Nb2MnFe2Si (Cmcm) by DFT (r2SCAN) -> density 7.85 g/cm³, cohesive energy 5.37 eV/atom, states at Fermi level 0.565 per eV per atom
NaGaSi₂O₆ (C2/c) by hybrid DFT (HSE06) -> theoretical least direct gap 6.56 eV
Zr₄Ti₃Ge₂C₆ (P6₃/mmc) by DFT-PBEsol -> density 6.19 g/cm³, energy above competing phases 86 meV/atom, states at Fermi level 0.17 per eV per atom
Hg3Zn3Se4S2 (C2) by DD-r2SCANH with spin-orbit coupling -> theoretical band gap 1.62 eV
Ca₃WO₆ (R3̄) by a fit to the RPA's screening (on r2SCAN's bands) -> inverse range of the screening 1.38 Å⁻¹
Nb₃₉O₄₀ (R3̄), spin-restricted by DFT (r2SCAN) -> density 7.22 g/cm³, cohesive energy 6.83 eV/atom, states at Fermi level 0.381 per eV per atom
Bi₂Sc₂Hf₂N₃ (P3̄m1) by DFT (r2SCAN) -> energy of formation -1.42 eV/atom
CaMg3Ni2H8 (P21) by DFT (r2SCAN) -> energy of formation -0.37 eV/atom
CaY₁₄HfON₁₅ (Imm2) by r2SCAN+rVV10 -> surface energy of the lowest termination of the easiest face 1.89 J/m²
Li2Ni5H3 (I4/mmm) by DFT (r2SCAN) -> shear modulus 57 GPa, Young's modulus 141 GPa
Hf3Ir2CuInSb2 (Imm2), neutral Cu vacancy by DFT (r2SCAN) -> change of the net moment by a vacancy 0.97 μB
B19 MoIr (100) surface (Pmma), slab: large by DFT (r2SCAN) -> adsorption energy of H2O by r2SCAN -0.74 eV, adsorption energy of NH3 by r2SCAN -1.09 eV, adsorption energy of H2O less that of NH3 by r2SCAN 0.35 eV